Calculated properties

r²SCAN gives Al2 O12 Si3 Yb3 (Ia-3d) a formation enthalpy of -3.23 eV per atom.
r2SCAN+rVV10 gives Cu1 Ga3 Se5 (P1) a G of 29 GPa and a Young's modulus of 72 GPa.